Formula & System & Method & Remark & log10(θ) at adsorption-desorption equilibrium for the intact molecule, 250 °C, reactions ignored \\
\hline
noncrystalline SiO2 with a surface Si-CH3 concentration of 4.1 per nm² & Mo(CO)6 adsorbed, 1.45 nm² cell, gas at 10 Pa & transition-state theory on rev-vdW-DF2//r2SCAN+rVV10 & not checked against measurements; one patch of a glass that a learned potential made; the slab may have a lower form & -9.2 \\